r2SCAN+rVV10 predicts that an O vacancy near the interface of SiO2 on strain-relaxed Si0.5Ge0.5(001) (0.1 Å into the Si0.5Ge0.5 from interface 1, total charge 0, reaction: Si-Si + H2 → Si-H + H-Si) (remark: one path at one site in one model; not checked against measurements) has a TS energy referenced to the separated reactants, neutral site and gas-phase H2 of 2.11 eV and a final-state energy relative to the isolated neutral site and gas-phase H2 of 0.40 eV. r2SCAN gives near-interface O vacancy in HfO2/Si(001) (1.1 Å into the amorphous HfO2 from interface 1, the upper (001) face of Si against HfO2, total charge 0, reaction: the O vacancy + H2 → 2 H on its cations) (remark: one path at one site in one model; the bonds that change differ from those named; more than one step, with one saddle converged; not checked against measurements) a TS energy referenced to the separated reactants, neutral site and gas-phase H2 of 0.94 eV.